Task: estimate the r2SCAN result for Mg5S4Se (space group C2/m, #12) (remark: doubtful).
Answer: conduction-band effective mass 0.34 m0

Q: What does r2SCAN give for CaLaPdZn (space group Amm2, #38)?
A: The cell volume per atom is 25.7 Å³/atom.